DFT results

Task: estimate the a learned potential, which relaxed it where DFT didn't result for intermetallic YZr2 (Cmcm, #63).
Answer: MLIP-relaxed volume 25.46 Å3/atom, MLIP formation energy of the MLIP-relaxed structure 0.093 eV per atom and energy above the convex hull after relaxation with a machine-learned potential alone 93 meV per atom